* H2GaCl5 in #1: GAM (remark: doubtful: it includes the strain energy of another functional's geometry) ΔHf -0.85 eV atom⁻¹
* TiNbRh2Cu in Ama2: DFT-HSE06 ΔHf -0.46 eV atom⁻¹
* Zr4LiC2Bi in P-6m2: DFT-HSE06 (remark: doubtful: it includes the strain energy of another functional's geometry) ΔHf -0.61 eV atom⁻¹
* ZnMgSe2 in #26: DFT-PBEsol ΔHf -0.93 eV atom⁻¹
* LiSbO2 in P4/nmm: rev-vdW-DF2 ΔHf -1.64 eV atom⁻¹
* CsRb3Mg2Sn2 in #6: PET-OMAD-S (machine-learned potential) ΔHf -0.16 eV atom⁻¹
* PbHg2BeTe4 in R3m: DFT-r2SCAN ΔHf -0.19 eV atom⁻¹
* Fe8MnNi in #156: PET-OMat-S (machine-learned potential) ΔHf 0.05 eV atom⁻¹
* CBrN in I4mm: SevenNet-0+D3(BJ) (machine-learned potential) ΔHf 0.37 eV atom⁻¹ [expt.: CBrN (Pmmn): formation enthalpy 33.58 kcal/mol (298 K)]
* La2Si2O7 in #12: SevenNet-0 (machine-learned potential) ΔHf -3.24 eV atom⁻¹
* Cu2ScIn5P4S4 in #121: DFT-PBEsol ΔHf -0.42 eV atom⁻¹
* GaFe in #221: DFT-r2SCAN (remark: doubtful: it relaxed to a cell whose proportions differ from the given one's by over 8%) ΔHf 0.03 eV atom⁻¹
* TiNbF6 in #225: SevenNet-0 (machine-learned potential) ΔHf -2.97 eV atom⁻¹
* ReCr5 in #65: DFT-r2SCAN (remark: doubtful: a missing or small moment may come from starting with too little spin, or none) ΔHf 0.23 eV atom⁻¹
* Sr2Rh2GeSi in #99: DFT-HSE06 (remark: doubtful: it includes the strain energy of another functional's geometry) ΔHf -0.87 eV atom⁻¹
* Ba2YLuAu2Te6 in C2/m: PET-OMat-S (machine-learned potential) ΔHf -1.22 eV atom⁻¹
* Ge7S2Se2Te3 in #166: MACE-MPA-0 (machine-learned potential) ΔHf -0.15 eV atom⁻¹
* Na2BaNb2O7 in #139: TPSS (remark: doubtful: it includes the strain energy of another functional's geometry) ΔHf -2.50 eV atom⁻¹
* KGaSnS4 in #82: PBEsol+D3(BJ) ΔHf -0.88 eV atom⁻¹
* Y2IrZn in #123: DFT-r2SCAN ΔHf -0.67 eV atom⁻¹
* Mg3Y2O6 in #160: rMS-RPBEl (remark: doubtful: it includes the strain energy of another functional's geometry) ΔHf -2.82 eV atom⁻¹
* TiHfSn2S8 in P2/m: r2SCAN+D3(BJ) ΔHf -1.09 eV atom⁻¹
* K3Na2Br5 in #139: MS0 (remark: doubtful: it includes the strain energy of another functional's geometry) ΔHf -1.85 eV atom⁻¹
* Y3O4At in P4/mmm: DFT-PBEsol ΔHf -3.24 eV atom⁻¹